{"formula": "Na4UO2(CO3)3", "sg": "Cc", "xc": "r²SCAN", "largest longitudinal component of the piezoelectric stress tensor in any direction [C/m²]": 0.22, "maximum longitudinal piezoelectric coefficient d33* [pC/N]": 3.7, "maximum shear piezoelectric coefficient d [pC/N]": 7.0, "maximum g33 over all directions [mV m/N]": 61.1, "maximum thickness-mode electromechanical coupling coefficient k_t² [%]": 0.9, "largest thickness-shear coupling k² [%]": 2.3}
{"formula": "CaSr2BaSb2O", "sg": "No. 107", "xc": "r2SCAN+rVV10 and r2SCAN", "largest longitudinal component of the piezoelectric stress tensor in any direction [C/m²]": 1.08, "maximum longitudinal piezoelectric coefficient d33* [pC/N]": 26.8, "maximum shear piezoelectric coefficient d [pC/N]": 29.4, "magnitude of dh [pC/N]": 13.2, "maximum g33 over all directions [mV m/N]": 173, "maximum thickness-mode electromechanical coupling coefficient k_t² [%]": 15.3}
{"formula": "Co3FeP4O16", "sg": "No. 6", "xc": "r2SCAN+U and HSE06", "largest longitudinal component of the piezoelectric stress tensor in any direction [C/m²]": 0.41, "maximum longitudinal piezoelectric coefficient d33* [pC/N]": 3.3, "maximum shear piezoelectric coefficient d [pC/N]": 5.6, "magnitude of dh [pC/N]": 1.5, "maximum g33 over all directions [mV m/N]": 26.6, "maximum thickness-mode electromechanical coupling coefficient k_t² [%]": 0.8}
{"formula": "ZnMgSe2", "sg": "No. 122", "xc": "r2SCAN+rVV10 and r2SCAN", "largest longitudinal component of the piezoelectric stress tensor in any direction [C/m²]": 0.18, "maximum longitudinal piezoelectric coefficient d33* [pC/N]": 2.9, "maximum shear piezoelectric coefficient d [pC/N]": 5.8, "magnitude of dh [pC/N]": 0.0, "maximum g33 over all directions [mV m/N]": 41.8, "maximum thickness-mode electromechanical coupling coefficient k_t² [%]": 0.5}
{"formula": "HfZnN2", "sg": "No. 156", "xc": "r²SCAN", "largest longitudinal component of the piezoelectric stress tensor in any direction [C/m²]": 2.37, "maximum longitudinal piezoelectric coefficient d33* [pC/N]": 12.1, "maximum shear piezoelectric coefficient d [pC/N]": 23.7, "magnitude of dh [pC/N]": 0.7, "maximum g33 over all directions [mV m/N]": 32.7, "maximum thickness-mode electromechanical coupling coefficient k_t² [%]": 4.1}
{"formula": "luzonite-type AlGa3As4", "xc": "r²SCAN", "largest longitudinal component of the piezoelectric stress tensor in any direction [C/m²]": 0.22, "maximum longitudinal piezoelectric coefficient d33* [pC/N]": 1.9, "maximum shear piezoelectric coefficient d [pC/N]": 3.3, "magnitude of dh [pC/N]": 0.0, "maximum g33 over all directions [mV m/N]": 16.7, "maximum thickness-mode electromechanical coupling coefficient k_t² [%]": 0.3}
{"formula": "Nd4O4Se3", "sg": "Amm2", "xc": "r²SCAN", "largest longitudinal component of the piezoelectric stress tensor in any direction [C/m²]": 1.07, "magnitude of dh [pC/N]": 0.6, "maximum g33 over all directions [mV m/N]": 177, "maximum thickness-mode electromechanical coupling coefficient k_t² [%]": 4.2, "largest thickness-shear coupling k² [%]": 38.4, "highest e31,f under substrate clamping [C/m²]": 2.48}
{"formula": "GaAgSeS", "sg": "No. 9", "xc": "r²SCAN", "largest longitudinal component of the piezoelectric stress tensor in any direction [C/m²]": 0.29, "maximum longitudinal piezoelectric coefficient d33* [pC/N]": 6.7, "maximum shear piezoelectric coefficient d [pC/N]": 16.8, "magnitude of dh [pC/N]": 1.3, "maximum g33 over all directions [mV m/N]": 72.5, "maximum thickness-mode electromechanical coupling coefficient k_t² [%]": 1.0}
{"formula": "Cu2InAlTe4", "sg": "I-42m", "xc": "r2SCAN+rVV10 and r2SCAN", "largest longitudinal component of the piezoelectric stress tensor in any direction [C/m²]": 0.03, "maximum longitudinal piezoelectric coefficient d33* [pC/N]": 0.4, "maximum shear piezoelectric coefficient d [pC/N]": 1.2, "magnitude of dh [pC/N]": 0.0, "maximum g33 over all directions [mV m/N]": 4.0, "maximum thickness-mode electromechanical coupling coefficient k_t² [%]": 0.0}
{"formula": "Se", "sg": "C2221", "xc": "r2SCAN+rVV10 and r2SCAN", "largest longitudinal component of the piezoelectric stress tensor in any direction [C/m²]": 0.24, "maximum longitudinal piezoelectric coefficient d33* [pC/N]": 24.5, "magnitude of dh [pC/N]": 0.0, "maximum g33 over all directions [mV m/N]": 305, "maximum thickness-mode electromechanical coupling coefficient k_t² [%]": 3.4, "largest thickness-shear coupling k² [%]": 12.1}
{"formula": "Zr3GeO8", "sg": "No. 121", "xc": "r²SCAN", "largest longitudinal component of the piezoelectric stress tensor in any direction [C/m²]": 1.96, "maximum longitudinal piezoelectric coefficient d33* [pC/N]": 31.6, "maximum shear piezoelectric coefficient d [pC/N]": 78.9, "magnitude of dh [pC/N]": 0.0, "maximum g33 over all directions [mV m/N]": 104, "maximum thickness-mode electromechanical coupling coefficient k_t² [%]": 6.1}
{"formula": "Zn2MgO3", "sg": "No. 9", "xc": "r²SCAN", "largest longitudinal component of the piezoelectric stress tensor in any direction [C/m²]": 0.94, "maximum longitudinal piezoelectric coefficient d33* [pC/N]": 6.5, "maximum shear piezoelectric coefficient d [pC/N]": 11.2, "magnitude of dh [pC/N]": 0.1, "maximum g33 over all directions [mV m/N]": 85.3, "maximum thickness-mode electromechanical coupling coefficient k_t² [%]": 5.3}
{"formula": "GaAg2BS4", "sg": "No. 82", "xc": "r²SCAN", "largest longitudinal component of the piezoelectric stress tensor in any direction [C/m²]": 0.31, "maximum longitudinal piezoelectric coefficient d33* [pC/N]": 8.2, "maximum shear piezoelectric coefficient d [pC/N]": 20.7, "magnitude of dh [pC/N]": 0.0, "maximum g33 over all directions [mV m/N]": 93.2, "maximum thickness-mode electromechanical coupling coefficient k_t² [%]": 1.0}
{"formula": "NbCaO2N", "sg": "No. 26", "xc": "r²SCAN", "largest longitudinal component of the piezoelectric stress tensor in any direction [C/m²]": 4.25, "maximum longitudinal piezoelectric coefficient d33* [pC/N]": 25.5, "maximum shear piezoelectric coefficient d [pC/N]": 47.7, "magnitude of dh [pC/N]": 19.5, "maximum g33 over all directions [mV m/N]": 57.3, "maximum thickness-mode electromechanical coupling coefficient k_t² [%]": 20.1}
{"formula": "VAlInF6", "sg": "No. 149", "xc": "r2SCAN+U and HSE06", "largest longitudinal component of the piezoelectric stress tensor in any direction [C/m²]": 0.12, "maximum longitudinal piezoelectric coefficient d33* [pC/N]": 3.6, "maximum shear piezoelectric coefficient d [pC/N]": 7.2, "magnitude of dh [pC/N]": 0.0, "maximum g33 over all directions [mV m/N]": 52.2, "maximum thickness-mode electromechanical coupling coefficient k_t² [%]": 0.3}
{"formula": "Al2ZnSeS3", "sg": "No. 1", "xc": "r²SCAN", "largest longitudinal component of the piezoelectric stress tensor in any direction [C/m²]": 0.20, "maximum longitudinal piezoelectric coefficient d33* [pC/N]": 2.1, "maximum shear piezoelectric coefficient d [pC/N]": 3.5, "magnitude of dh [pC/N]": 0.3, "maximum g33 over all directions [mV m/N]": 32.0, "maximum thickness-mode electromechanical coupling coefficient k_t² [%]": 0.5}
{"formula": "GeSb2Te4", "sg": "No. 160", "xc": "r2SCAN+rVV10 and r2SCAN", "largest longitudinal component of the piezoelectric stress tensor in any direction [C/m²]": 0.77, "maximum longitudinal piezoelectric coefficient d33* [pC/N]": 17.7, "maximum shear piezoelectric coefficient d [pC/N]": 32.6, "magnitude of dh [pC/N]": 10.6, "maximum g33 over all directions [mV m/N]": 69.0, "maximum thickness-mode electromechanical coupling coefficient k_t² [%]": 3.6}
{"formula": "ZnGeS3O12", "sg": "No. 161", "xc": "r²SCAN", "largest longitudinal component of the piezoelectric stress tensor in any direction [C/m²]": 0.19, "maximum longitudinal piezoelectric coefficient d33* [pC/N]": 3.3, "maximum shear piezoelectric coefficient d [pC/N]": 6.3, "magnitude of dh [pC/N]": 0.0, "maximum g33 over all directions [mV m/N]": 53.8, "maximum thickness-mode electromechanical coupling coefficient k_t² [%]": 0.6}
{"formula": "PdP2S6", "sg": "C2", "xc": "r2SCAN+rVV10 and r2SCAN", "largest longitudinal component of the piezoelectric stress tensor in any direction [C/m²]": 0.27, "maximum longitudinal piezoelectric coefficient d33* [pC/N]": 4.1, "maximum shear piezoelectric coefficient d [pC/N]": 8.1, "magnitude of dh [pC/N]": 0.0, "maximum g33 over all directions [mV m/N]": 32.6, "maximum thickness-mode electromechanical coupling coefficient k_t² [%]": 0.5}
{"formula": "WYO4", "sg": "No. 5", "xc": "r2SCAN+U and HSE06", "largest longitudinal component of the piezoelectric stress tensor in any direction [C/m²]": 1.14, "maximum longitudinal piezoelectric coefficient d33* [pC/N]": 6.9, "maximum shear piezoelectric coefficient d [pC/N]": 17.6, "magnitude of dh [pC/N]": 1.7, "maximum g33 over all directions [mV m/N]": 28.3, "maximum thickness-mode electromechanical coupling coefficient k_t² [%]": 1.9}
{"formula": "K3B6O10Cl", "sg": "R3m", "xc": "r²SCAN", "largest longitudinal component of the piezoelectric stress tensor in any direction [C/m²]": 0.31, "maximum longitudinal piezoelectric coefficient d33* [pC/N]": 8.5, "maximum shear piezoelectric coefficient d [pC/N]": 9.4, "magnitude of dh [pC/N]": 3.4, "maximum g33 over all directions [mV m/N]": 173, "maximum thickness-mode electromechanical coupling coefficient k_t² [%]": 3.3}
{"formula": "W6PCl17", "sg": "No. 5", "xc": "r2SCAN+U+rVV10 and PBEsol+U", "largest longitudinal component of the piezoelectric stress tensor in any direction [C/m²]": 0.14, "maximum longitudinal piezoelectric coefficient d33* [pC/N]": 5.0, "maximum shear piezoelectric coefficient d [pC/N]": 9.3, "magnitude of dh [pC/N]": 5.4, "maximum g33 over all directions [mV m/N]": 89.3, "maximum thickness-mode electromechanical coupling coefficient k_t² [%]": 1.3}
{"formula": "chalcopyrite BeSiAs2", "xc": "r²SCAN", "largest longitudinal component of the piezoelectric stress tensor in any direction [C/m²]": 0.20, "maximum longitudinal piezoelectric coefficient d33* [pC/N]": 1.3, "maximum shear piezoelectric coefficient d [pC/N]": 2.3, "magnitude of dh [pC/N]": 0.0, "maximum g33 over all directions [mV m/N]": 13.9, "maximum thickness-mode electromechanical coupling coefficient k_t² [%]": 0.2}
{"formula": "Mg4MnSe5", "sg": "I-4", "xc": "r2SCAN+rVV10 and HSE06", "largest longitudinal component of the piezoelectric stress tensor in any direction [C/m²]": 0.26, "maximum longitudinal piezoelectric coefficient d33* [pC/N]": 5.3, "maximum shear piezoelectric coefficient d [pC/N]": 9.2, "magnitude of dh [pC/N]": 0.0, "maximum g33 over all directions [mV m/N]": 84.8, "maximum thickness-mode electromechanical coupling coefficient k_t² [%]": 1.3}
{"formula": "PtAsP", "sg": "No. 198", "xc": "r²SCAN", "largest longitudinal component of the piezoelectric stress tensor in any direction [C/m²]": 0.01, "maximum longitudinal piezoelectric coefficient d33* [pC/N]": 0.0, "maximum shear piezoelectric coefficient d [pC/N]": 0.0, "magnitude of dh [pC/N]": 0.0, "maximum g33 over all directions [mV m/N]": 0.1, "maximum thickness-mode electromechanical coupling coefficient k_t² [%]": 0.0}
{"formula": "SnBa4Te5", "sg": "No. 79", "xc": "r2SCAN+rVV10 and r2SCAN", "largest longitudinal component of the piezoelectric stress tensor in any direction [C/m²]": 0.17, "maximum longitudinal piezoelectric coefficient d33* [pC/N]": 6.0, "maximum shear piezoelectric coefficient d [pC/N]": 13.9, "magnitude of dh [pC/N]": 3.2, "maximum g33 over all directions [mV m/N]": 33.2, "maximum thickness-mode electromechanical coupling coefficient k_t² [%]": 0.4}
{"formula": "In2Li2GeS6", "sg": "No. 9", "xc": "r²SCAN", "largest longitudinal component of the piezoelectric stress tensor in any direction [C/m²]": 0.24, "maximum longitudinal piezoelectric coefficient d33* [pC/N]": 5.5, "maximum shear piezoelectric coefficient d [pC/N]": 10.9, "magnitude of dh [pC/N]": 1.3, "maximum g33 over all directions [mV m/N]": 69.5, "maximum thickness-mode electromechanical coupling coefficient k_t² [%]": 1.2}
{"formula": "InNbTe2O8", "sg": "No. 29", "xc": "r²SCAN", "largest longitudinal component of the piezoelectric stress tensor in any direction [C/m²]": 2.75, "magnitude of dh [pC/N]": 5.0, "maximum g33 over all directions [mV m/N]": 56.7, "maximum thickness-mode electromechanical coupling coefficient k_t² [%]": 10.3}
{"formula": "BeCdSe2", "sg": "No. 8", "xc": "r²SCAN", "largest longitudinal component of the piezoelectric stress tensor in any direction [C/m²]": 0.16, "maximum longitudinal piezoelectric coefficient d33* [pC/N]": 1.9, "maximum shear piezoelectric coefficient d [pC/N]": 3.2, "magnitude of dh [pC/N]": 0.8, "maximum g33 over all directions [mV m/N]": 22.6, "maximum thickness-mode electromechanical coupling coefficient k_t² [%]": 0.3}
{"formula": "Mg5Te4Se", "sg": "No. 156", "xc": "r2SCAN+rVV10 and r2SCAN", "largest longitudinal component of the piezoelectric stress tensor in any direction [C/m²]": 0.34, "maximum longitudinal piezoelectric coefficient d33* [pC/N]": 8.9, "maximum shear piezoelectric coefficient d [pC/N]": 13.0, "magnitude of dh [pC/N]": 0.6, "maximum g33 over all directions [mV m/N]": 125, "maximum thickness-mode electromechanical coupling coefficient k_t² [%]": 2.6}
{"formula": "tetragonal MgBa2Si2O7", "xc": "r²SCAN", "largest longitudinal component of the piezoelectric stress tensor in any direction [C/m²]": 0.00, "maximum longitudinal piezoelectric coefficient d33* [pC/N]": 0.1, "maximum shear piezoelectric coefficient d [pC/N]": 2.7, "magnitude of dh [pC/N]": 0.0, "maximum g33 over all directions [mV m/N]": 0.9, "maximum thickness-mode electromechanical coupling coefficient k_t² [%]": 0.0}
{"formula": "VZr11O24", "sg": "No. 1", "xc": "r2SCAN+U and HSE06", "largest longitudinal component of the piezoelectric stress tensor in any direction [C/m²]": 0.47, "maximum longitudinal piezoelectric coefficient d33* [pC/N]": 2.2, "maximum shear piezoelectric coefficient d [pC/N]": 3.6, "magnitude of dh [pC/N]": 1.2, "maximum g33 over all directions [mV m/N]": 12.8, "maximum thickness-mode electromechanical coupling coefficient k_t² [%]": 0.3}